Calculated properties

surface reaction cyclo[CH(O)CH2CH2CHCHCH2CH2CH](ads) → cyclo[CCH(O)CH2CH2CHCHCH2CH2](ads) + H(ads) on Rh(100) | optB88-vdW//rev-vdW-DF2 (remark: not checked against measurements) | reaction energy with each species adsorbed separately: -0.65 eV
the reaction SiClN(CH3)2* → SiN(CH3)2* + Cl* on Sc/Si-terminated ScSi(010) (axes c < a < b) | r2SCAN+rVV10//rev-vdW-DF2 (remark: not checked against measurements) | reaction energy with each species adsorbed separately: -1.64 eV